Compound  Symmetry  Case  Functional  Remark  Result
freestanding Hf₀.₅Zr₀.₅O₂ membrane with (100) faces and 8 cation layers, derived from the tetragonal P42/nmc polymorph  -  planes indexed in a 3.6 × 3.6 × 5.2 Å lattice, alternating hafnium and zirconium planes, 2 Cl replacing oxygen at each of 1 site(s) per 37 Å² per face  r²SCAN+rVV10  not checked against measurements; the k-mesh can miss a band edge  ionisation energy (mean of both faces) 8.25 eV; electron affinity (mean of both faces) 4.35 eV; calculated band gap (counting any surface states) 3.89 eV
2H-AlN  -  (Zr_Al–Y_Al) defect complex, charge -1, spin 1, about Cs symmetry, nucleus: Zr with 5 N at 2.10 to 2.79 Å, part of the defect and with the most spin  PBEsol on HSE06 geometries  not checked against measurements; sensitive to the k-mesh  quadrupole coupling eQVzz/h of ⁹¹Zr -30.6 MHz
diffusion of the Co vacancy along the coincidence interface of B20 CoSi(001) with Ru(0001)  -  5:15 surface cells in registry, relative rotation 11.6°, ruthenium strained by 2.5% and -1.4%  PBEsol  the same calculation in r2SCAN missed its lab check; an idealized interface; not relaxed in its magnetic state; the interface was relaxed in a higher electronic state  migration barrier (along [100]) 2.60 eV; migration barrier (along [010]) 2.60 eV
amorphous oxide of In and Ga in the atomic ratio 3:1  -  Ga atom (neighbours O at 1.82, 1.85 and 1.86 Å; H at 1.56 Å; nearest metal Ga at 3.02 Å; 1.56 Å from the defect) at an O vacancy holding one H (charge +1; as H on metal; the missing O was bonded to 2 In and 2 Ga; nearest metals Ga at 1.9 Å, In at 2.3 Å, Ga at 2.4 Å, In at 2.5 Å and Ga at 3.4 Å)  LAK ΔSCF on r²SCAN geometries  not checked against measurements; a learned potential made the glass; the structure isn't a minimum in HSE06; includes a lasting rearrangement of the glass; without the cell's charged background, about 0.2 eV higher per unit of positive charge  core-level Ga 2p binding-energy shift (relative to its element's mean in the defect-free film) -0.11 eV
β-Si3N4(0001) with 6.0 NH2 and 6.0 NH per nm²  -  band of the scissor of NH2 bonded to Si (mixed with the scissor of NH2 bonded to Hf; 3 modes per cell) at the reacting site before the step N-H* + N-Hf(NH2)3* → (N)2Hf(NH2)2* + NH3 (earlier: HfCl4 binds at N-H and loses Cl as HCl, then NH3 replaces the grafted group's Cl with NH2, releasing HCl (three times)), 1.5 nm² cell  r²SCAN+rVV10  -  share of the named motion in the band 69 %
amorphous InGaZnO_x (In/Ga/Zn molar ratio 1/3/6)  -  O atom (bonded to 3 Ga; 2.65 Å from the defect) at an O vacancy holding one H (charge -1; as H on metal; the missing O was bonded to 1 In, 1 Ga and 2 Zn; nearest metals Zn at 1.9 Å, Zn at 2.0 Å, Ga at 2.0 Å, In at 2.2 Å and Zn at 2.8 Å)  r²SCAN  not checked against measurements; a learned potential made the glass; it may ionize in a larger cell; metals trap two of the electrons, and in HSE06 such forms are almost never as stable as charge +1; without the cell's charged background, about 0.2 eV higher per unit of positive charge; with the core hole its sign may differ  initial-state O 1s binding-energy shift (relative to its element's mean in the defect-free film) 0.06 eV; initial-state O 1s binding-energy shift (relative to the same atom without the defect) -0.17 eV
reduced-density amorphous InGaZnO₄ (ρ = 5.24 g cm⁻³)  -  In atom (bonded to 5 O; to 6 O without the defect; 3.37 Å from the defect) at an O vacancy with one H 3.9 Å away (charge -1; as H on metal; the missing O was bonded to 2 In and 1 Ga; the metals nearest to the vacant site are In at 1.6 Å, In at 2.0 Å, In at 2.9 Å, In at 3.5 Å and Ga at 3.5 Å)  r²SCAN  such values missed their lab check, which had only other elements; a learned potential made the glass; metals trap two of the electrons, and in HSE06 such forms are almost never as stable as charge +1  quadrupole coupling C_Q of ¹¹⁵In 282 MHz; field-gradient asymmetry η 0.69
CH₃OH adsorbed on Mo(110) already carrying 7.1 CO adsorbates per square nanometre  -  surface cell area 1.12 nm²  r²SCAN+rVV10//rev-vdW-DF2  the same calculation in rev-vdW-DF2 missed its lab check on clean surfaces  adsorption energy (negative if bound) -1.27 eV; change in adsorption energy from the clean surface (positive if weaker) -0.31 eV
reaction HCl* → Cl* + H* on Ni-terminated δ-Ni2Si(100) (axes b < a < c) precovered with 5.7 Cl per nm²  -  surface cell area 1.05 nm²  harmonic transition-state theory on r²SCAN+rVV10//rev-vdW-DF2  the same calculation in rev-vdW-DF2 missed its lab check on clean surfaces' barriers; an adsorbed state may be short-lived  log10 of the forward rate constant in s⁻¹ (200 °C) 10.6; log10 of the forward rate constant in s⁻¹ (300 °C) 11.1; log10 of the forward rate constant in s⁻¹ (400 °C) 11.5
MFM capacitor at V = 0 (film: Pca21 Hf₀.₅Zr₀.₅O₂ (001), both electrodes: Ta (110))  -  8 cation planes thick, ordered alloy, bcc Ta strained to fit the film, abrupt single-domain model, polarization counted from cubic fluorite, polarized from bottom to top, with one O moved from the film's outermost layer into the electrode at the top interface, one per 79 Å², neutral cell, planes counted from the interface that the polarization points away from  r²SCAN+rVV10  not checked against measurements  defect-induced band shift relative to the Fermi level in cation plane 1 -0.02 eV; defect-induced band shift relative to the Fermi level in cation plane 2 -0.03 eV; defect-induced band shift relative to the Fermi level in cation plane 3 -0.04 eV; defect-induced band shift relative to the Fermi level in cation plane 4 -0.06 eV; defect-induced band shift relative to the Fermi level in cation plane 5 -0.06 eV; defect-induced band shift relative to the Fermi level in cation plane 6 -0.07 eV
N-covered Ru(101̄0) at a coverage of 2.2 N atoms/nm², starting from the clean surface  -  reaction NH3(g) → N(surface) + 3/2 H2(g), 0.92 nm² surface cell  RPBE//r²SCAN+rVV10  r2SCAN+rVV10 missed its lab check; r2SCAN+rVV10's magnetism here may be an artefact  mean reaction energy (from zero up to this coverage) 0.49 eV
a single Cr adatom on Al(111)  -  -  r²SCAN+rVV10  this method missed its lab check on barriers  hopping diffusion barrier in the easiest direction 0.028 eV
clean m-HfO₂(1̄11)  -  surface O atom (bonded to 2 Hf, and to B of the adsorbate; level with the adsorbate-free surface's top heavy atom) beside intact adsorbed BF3, adsorbate coverage of 0.76 per nm²  r²SCAN on r²SCAN+rVV10 geometries  -  Bader charge of O (ground state) -1.46 e; Bader charge of O (with the core hole, counting its charge) -0.85 e
SrF₂ (strontium fluoride)  Fm3̄m, #225  fluorite structure, uniaxial tension along [111], all other stress components relaxed  r²SCAN  -  strain energy (at 15% tensile strain) 67.5 meV/atom; strain energy (at 17.5% tensile strain) 84.2 meV/atom; strain energy (at 20% tensile strain) 100.5 meV/atom
bare (110) face of NiAl  -  C atom (in a molecule with no bond to the surface; bonded to 3 C and Pt) of intact adsorbed Pt(MeCp)Me3, adsorbate coverage of 1.08 per nm²  RPBE ΔSCF on r²SCAN+rVV10 geometries  its lab check passed, but had no case like this; a charge-transfer final state, so the main line may lie higher  core-level C 1s binding energy (from the Fermi level, calibrated to one measured line) 285.02 eV
gas-phase dissociative ionization e⁻ + Se(NH2)(NHtBu) → Se(NH2)⁺ + NHtBu + 2 e⁻  -  -  CCSD(T)//ωB97X-D3(BJ)  not checked against measurements  thermochemical threshold energy at 0 K 10.72 eV
substitutional silicon defect (Si_C) near the Al₂O₃-on-SiC interface (4H polytype, (0001) plane)  -  z = 5.8 Å on the 4H-SiC side of interface 2 (C-face (0001̄) 4H-SiC against Al₂O₃), bonded to 4 Si atoms  TASK  one site in one model; the same calculation in HSE06 missed its lab check  effective correlation energy U (charge +1) 0.50 eV
amorphous In-Zn oxide (In:Zn = 5:1)  -  O atom (bonded to 3 In and 1 Zn; 3.98 Å from the defect) (the lower in coupling of 2 such) at interstitial H (charge +1; as a hydroxyl; nearest metals In at 2.6 Å, In at 2.7 Å, In at 2.7 Å, In at 2.8 Å and In at 2.8 Å)  HSE06 on r²SCAN geometries  such values missed their lab check; a learned potential made the glass  quadrupole coupling C_Q of ¹⁷O 2.52 MHz
SiC  P6₃mc, #186  interstitial O atom at the C-type core of the Frank partial of vacancy character, 4H polytype, b = 1/4[0001], u = ⟨11-20⟩, stacking-fault plane (0001), lowest-energy core model found, linear defect density 1 per 12.3 Å  HSE06 on r²SCAN geometries  the same calculation in r2SCAN missed its lab check in Si; the clean core has a lower form, which was corrected for  binding energy to the dislocation (positive if they attract, Fermi level at mid-gap, charge +1 at the core and 0 in the bulk) 4.29 eV; binding energy to the dislocation (positive if they attract, charge 0) 4.17 eV
amorphous InGaZnO_x (In/Ga/Zn molar ratio 5/1/3)  -  O atom (bonded to 3 In and 1 Zn at 1.90 to 2.36 Å), pristine structure from quench run 6  r²SCAN with semicore states  such values missed their lab check; a learned potential made the glass  quadrupole coupling C_Q of ¹⁷O -2.39 MHz
amorphous Ta2O5 with 4.7 OH per nm²  -  Ta atom (in C6H19N3OTa; bonded to 3 N and O, and to 2 O of the surface) of the adsorbed product of the step O-Ta(NMe2)4* + H2O → O-Ta(NMe2)3(OH)* + HNMe2 (earlier: Ta(NMe2)5 binds at O-H and loses NMe2 as HNMe2), coverage 0.79 per nm²  PBEsol ΔSCF on r²SCAN+rVV10 geometries  its lab check passed, but had no case like this; one small patch, and a learned potential made the glass; the surface is metastable, as it has a lower form; the product may have lower forms; less sure for a transition metal in a compound  core-level Ta 4f7/2 binding-energy shift (relative to the substrate's own line) -1.22 eV
reactant complex of the gas-phase oxidative addition Ru(dmbd)(CO)2 + HBr → RuH(dmbd)Br(CO)2  -  singlet; dmbd: 2,3-dimethylbutadiene  PW6B95-D3(BJ)//ωB97X-D3(BJ)  not checked against measurements  enthalpy at 298 K relative to the separated reactants -45.9 kJ/mol
hydrogen transfer from SiH₃I* to the Sc/Si-terminated ScSi(010) surface (c < a < b axis convention) to give SiH₂I* and H*  -  -  RPBE//rev-vdW-DF2  not checked against measurements; a pose with a barely broken bond is lower; a bond is so stretched that an adsorbate may be little more than its pieces  reaction energy (each species adsorbed separately) -0.60 eV
Si(100)-(2×1):I with one I per dimer atom  -  etch step (*Si)2(*SiI)SiI + MeOH(g) → (*Si)2(*SiI)Si(OCH3) + HI(g) (MeOH replacing I), 1.18 nm² surface cell  rev-vdW-DF2//r²SCAN+rVV10  not checked against measurements; includes the strain of a crowded layer  adsorption energy before reaction (negative if bound) -0.23 eV; reaction energy (from the separated reactants to the separated products) 0.11 eV; reaction energy (from the separated reactants to the separated products, at the best site found) 0.02 eV